Simulation summary

Crystal & Space group & Functional & Result \\
\hline
V-Mo compound V5Mo3 & No. 25 & PET-OMat-S (machine-learned potential) & enthalpy of formation -0.1 eV atom⁻¹ \\
AlGa3S4Te2 & No. 8 & WC & enthalpy of formation -0.6 eV atom⁻¹ \\
Ti-Ta compound TiTa4 & No. 166 & EAM (force field) & isotropic shear modulus μ (Hill approximation) 61.40 GPa; Hill-averaged Young's modulus 164.2 GPa; single-crystal elastic constant C11 265.0 GPa; single-crystal elastic constant C12 127.5 GPa; single-crystal elastic constant C13 111.1 GPa; single-crystal elastic constant C33 278.5 GPa \\
LaInOSe2 & No. 39 & DSH & calculated minimum direct band gap 2.164 eV \\